Formula	Space group	System	Method	Remark	Result
Ce2SbO2	I4/mmm	keeping the Ce2BiO2 lattice	PBEsol	-	net spin moment 0.2 μB/atom
intermetallic PdRuOs4	Cmme	-	r²SCAN	doubtful	net spin moment 0.6 μB/atom
VSeTe	-	free-standing 2D crystal, uniaxial ε = +2% along the shortest lattice translation	PBEsol	-	ionization potential 5.3 eV
intermetallic GaBi	R-3m	-	PBEsol	-	DOS within ~0.2 eV of E_F 0.529 states/eV per atom
SrAl2SnO6	Imm2	-	rigid-ion Morse (force field)	-	mean atomic volume 11 A^3/atom
iridium cobalt silicide IrCoSi2	Pmn2_1	-	MACE-MPA-0 (machine-learned potential)	doubtful: it relaxed to a cell whose proportions differ from the given one's by over 8%	frequency of the lowest Γ-point optical mode (negative values denote imaginary frequencies) 92.92 1/cm
LaCoO3	Imma	spins ferromagnetic	PBE	-	D(E_F) 0.799 states/eV per atom; spin polarisation of the electronic states near the Fermi level -72.82 %; maximum local spin moment 1.167 μ_B
CeRuPO	P4/nmm	at 15 GPa	PBEsol	-	mean atomic volume 14 A^3/atom